Within r²SCAN, spinel CdRh2O4 is found to have an average Cd vibrational frequency ωav of 130 cm^-1, an average Rh vibrational frequency ωav of 258 cm^-1 and an average O vibrational frequency ωav of 492 cm^-1.

Within r²SCAN+SOC, MgZn7O8 (space group Cm) is found to have a Seebeck coefficient α at 900 K without doping of -688 uV/K.